First-principles data

When the gas-phase reaction Hf(tBu)(OMe)3 → HfH(OMe)3 + Me2C=CH2 is calculated with transition-state theory on ωB97M(2)//PBE0-D3(BJ) (remark: not checked against measurements), the log10 k∞ (s⁻¹) at 200 °C is -4.0, the log10 k∞ (s⁻¹) at 300 °C is -0.9 and the log10 k∞ (s⁻¹) at 400 °C is 1.2. When the gas-phase reaction W(NEtMe)5 → WH(NEtMe)4 + MeN=CHMe is calculated with transition-state theory on ωB97M(2)//PBE0-D3(BJ) (remark: not checked against measurements; the saddle lies below the separated products), the log10 k∞ (s⁻¹) at 200 °C is 0.3, the log10 k∞ (s⁻¹) at 300 °C is 2.5 and the log10 k∞ (s⁻¹) at 400 °C is 4.1. We ran transition-state theory on PBE0-D3(BJ) on the gas-phase reaction AsH2(NHMe) → AsH3 + HN=CH2 (remark: not checked against measurements) and found that its log10 k∞ (s⁻¹) at 200 °C is -15.9, its log10 k∞ (s⁻¹) at 300 °C is -10.8 and its log10 k∞ (s⁻¹) at 400 °C is -7.2. When the gas-phase reaction BH2Br → BH + HBr is calculated with transition-state theory on CCSD(T)//PBE0-D3(BJ) (remark: not checked against measurements; the saddle lies below the separated products), the log10 k∞ (s⁻¹) at 200 °C is -30.6, the log10 k∞ (s⁻¹) at 300 °C is -22.6 and the log10 k∞ (s⁻¹) at 400 °C is -17.0. We ran transition-state theory on CCSD(T)//PBE0-D3(BJ) on the gas-phase reaction Si(NHiPr)(OMe)3 → Si(NH2)(OMe)3 + propene (remark: not checked against measurements) and found that its log10 k∞ (s⁻¹) at 200 °C is -20.6, its log10 k∞ (s⁻¹) at 300 °C is -14.7 and its log10 k∞ (s⁻¹) at 400 °C is -10.5. When the gas-phase reaction InMe2(iPr) → InHMe2 + propene is calculated with transition-state theory on CCSD(T)//PBE0-D3(BJ) (remark: not checked against measurements), the log10 k∞ (s⁻¹) at 200 °C is -4.7, the log10 k∞ (s⁻¹) at 300 °C is -1.7 and the log10 k∞ (s⁻¹) at 400 °C is 0.4. When the gas-phase reaction TiEt(OMe)3 → TiH(OMe)3 + C2H4 is calculated with transition-state theory on ωB97M-V//PBE0-D3(BJ) (remark: not checked against measurements), the log10 k∞ (s⁻¹) at 200 °C is -5.0, the log10 k∞ (s⁻¹) at 300 °C is -1.9 and the log10 k∞ (s⁻¹) at 400 °C is 0.3. When the gas-phase reaction GeH3Me → GeH2 + CH4 is calculated with transition-state theory on ωB97M(2)//PBE0-D3(BJ) (remark: not checked against measurements), the log10 k∞ (s⁻¹) at 200 °C is -15.0, the log10 k∞ (s⁻¹) at 300 °C is -9.9 and the log10 k∞ (s⁻¹) at 400 °C is -6.4. When the gas-phase reaction Zr(NEt2)4 → ZrH(NEt2)3 + EtN=CHMe is calculated with transition-state theory on ωB97M-V//PBE0-D3(BJ) (remark: not checked against measurements; the saddle lies below the separated products), the log10 k∞ (s⁻¹) at 200 °C is -5.1, the log10 k∞ (s⁻¹) at 300 °C is -1.9 and the log10 k∞ (s⁻¹) at 400 °C is 0.3. We ran transition-state theory on PBE0-D3(BJ) on the gas-phase reaction Mg(NHMe)2 → MgH(NHMe) + HN=CH2 (remark: not checked against measurements; the saddle lies below the separated products) and found that its log10 k∞ (s⁻¹) at 200 °C is -1.8, its log10 k∞ (s⁻¹) at 300 °C is 0.8 and its log10 k∞ (s⁻¹) at 400 °C is 2.7. We ran transition-state theory on ωB97M(2)//PBE0-D3(BJ) on the gas-phase reaction SnCl3(NEt2) → SnCl3(NHEt) + C2H4 (remark: not checked against measurements) and found that its log10 k∞ (s⁻¹) at 200 °C is -18.1, its log10 k∞ (s⁻¹) at 300 °C is -12.6 and its log10 k∞ (s⁻¹) at 400 °C is -8.7. We ran transition-state theory on CCSD(T)//PBE0-D3(BJ) on the gas-phase reaction SeHPh → Se + C6H6 (remark: not checked against measurements; the products need a change of spin) and found that its log10 k∞ (s⁻¹) at 200 °C is -9.1, its log10 k∞ (s⁻¹) at 300 °C is -5.3 and its log10 k∞ (s⁻¹) at 400 °C is -2.6. When the gas-phase reaction Bi(NEtMe)3 → BiH(NEtMe)2 + MeN=CHMe is calculated with transition-state theory on CCSD(T)//PBE0-D3(BJ) (remark: not checked against measurements), the log10 k∞ (s⁻¹) at 200 °C is -8.2, the log10 k∞ (s⁻¹) at 300 °C is -4.4 and the log10 k∞ (s⁻¹) at 400 °C is -1.8. When the gas-phase reaction TiCl3(NEtMe) → TiHCl3 + MeN=CHMe is calculated with transition-state theory on ωB97M-V//PBE0-D3(BJ) (remark: not checked against measurements; the saddle lies below the separated products), the log10 k∞ (s⁻¹) at 200 °C is -9.1, the log10 k∞ (s⁻¹) at 300 °C is -5.2 and the log10 k∞ (s⁻¹) at 400 °C is -2.4. When the gas-phase reaction GaH2(NEt2) → GaH + HNEt2 is calculated with transition-state theory on ωB97M-V//PBE0-D3(BJ) (remark: not checked against measurements), the log10 k∞ (s⁻¹) at 200 °C is -14.2, the log10 k∞ (s⁻¹) at 300 °C is -9.3 and the log10 k∞ (s⁻¹) at 400 °C is -5.9. When the gas-phase reaction SeH(OMe) → Se + MeOH is calculated with transition-state theory on ωB97M-V//PBE0-D3(BJ) (remark: not checked against measurements; the products need a change of spin), the log10 k∞ (s⁻¹) at 200 °C is -6.0, the log10 k∞ (s⁻¹) at 300 °C is -2.7 and the log10 k∞ (s⁻¹) at 400 °C is -0.3.